compound; space group; functional; remark; magnetic moment [μB per atom]; experiment
orthorhombic NaPtGe; Pnma; DFT-r2SCAN; -; 0.00; -
rhombohedral Ba2CuHg; R3m; DFT-r2SCAN; -; 0.00; -
rhombohedral SrAcAlSnO6; R3; DFT-HSE06; -; 0.00; -
monoclinic Ta2Ni2H3; Cm; DFT-r2SCAN; -; 0.00; -
cubic Cs2TlIrF6; Fm-3m; DFT-r2SCAN; -; 0.00; -
PuNi3-type ThFe3; -; DFT-r2SCAN; -; 1.62; saturation moment per atom = 1.03 μB (PuNi3 type, 0 K)
tetragonal PrRuGe; P4/nmm; DFT-r2SCAN; 4f moments left out; 0.00; -
cubic CaGa3; Pm-3m; DFT-r2SCAN; -; 0.00; -